Compound, System, Theory, Remark, (0/−) CTL below the CBM [eV], (−/2−) CTL below the CBM [eV], (0/−) CTL above the VBM [eV], (−/2−) CTL above the VBM [eV]
interstitial O in amorphous InGaZnO4, "at a site where it rests at charge 0 as a peroxide ion, with O bonded to Zn at 2.05 Å, Ga at 2.07 Å, and O bonded to Ga at 1.95 Å, Zn at 2.10 Å, In at 2.28 Å", HISS, "a learned potential made the glass; not checked against measurements, and a related check on crystals missed; a single hole may be bound too weakly; one site in one model", 1.58, 1.55, 1.67, 1.70